Re_6 cluster on 1L-MoS2, lowest-energy geometry found, no chemical reaction with the support by rev-vdW-DF2 (remark: the same calculation in r2SCAN+rVV10 missed its lab check) => energy per atom relative to the bulk metal 2.99 eV, average binding energy per atom of the supported cluster, free-atom reference (positive = bound) 5.09 eV